DFT results

[WC] Mn2RuGaN (space group P4/mmm): magnetization M = 0.8 μB/atom
[optB88-vdW] Zr₅As₄ (zirconium arsenide) (space group P6₃/mcm), cell parameters taken from Zr₅Sb₄: density of electronic states g(E) within roughly 0.4 eV on either side of the Fermi level = 0.654 states/eV per atom
[PBEsol] intermetallic La₃Pd₄Cu₄ (space group Immm): bulk modulus K = 100 GPa
[PET-MAD-S 1.6 (machine-learned potential)] TiSi₂C₃ (space group P3m1) (remark: doubtful: it includes the strain energy of another functional's geometry): formation energy = 0.4 eV per atom
[rev-vdW-DF2] Zn₂In₂S₂Se₃ (space group P3̄m1): D_calc = 5.149 g/cm³, average nearest-neighbour interatomic distance = 2.528 Å, a-axis lattice constant = 3.921 Å, c-axis lattice parameter = 16.02 Å, mean bond length between the In site and its 4 nearest neighbours = 2.577 Å
[HISS] TiNb₃S₄Se₄ (space group P3m1), P = 6 GPa: calculated energy band gap = 0.0 eV
[PBEsol+DMFT] intermetallic FeNi₂Ga (space group P4/mmm): highest long-lived on-site d-electron moment in the paramagnetic (PM) phase = 2.107 Bohr magnetons, largest instantaneous d-electron local moment = 2.446 Bohr magnetons
[HSE12] TiZr₂C₂ (titanium zirconium carbide) (space group Immm), +1% isotropic strain within the (001) plane: calculated energy band gap = 0.0 eV
[r2SCAN] PbGe₃O₈ (space group C2/m), cell parameters taken from SnGe₃O₈: electron effective mass = 0.22 m_0
[HSE06] GeBi2Te4 (space group I-4m2): calculated energy band gap = 0.2 eV; vs measured: GeBi2Te4 (R-3m): band gap = 0.23 eV
[GW (G₀W₀@r²SCAN)] ZnBr₂ (zinc bromide) (space group I4̄2d): calculated energy band gap = 5.7 eV
[PET-OMat-S+D3(BJ) (machine-learned potential)] InGaAlS3 (space group Cm): lowest zone-centre optic mode frequency (negative when imaginary) = 53.28 cm⁻¹
[HSE06] TiPdSi (titanium palladium silicide) (space group P6₃mc): formation energy = -0.8 eV per atom
[LDA] TiSHBr (space group R3m) (remark: doubtful: it includes the strain energy of another functional's geometry): formation energy = -1.2 eV per atom
[MACE-MPA-0 (machine-learned potential)] intermetallic Ru₂NiCuAl₂ (space group P4mm), +1% axial strain in the [100] direction: strain energy per atom = 0.625 meV atom⁻¹, applied uniaxial stress (σ > 0 for tension) = 1.532 GPa
[MACE-MPA-0 (machine-learned potential)] intermetallic La₄Ag₃Au (space group P4/mmm), P = 2 GPa: volume = 27 A^3/atom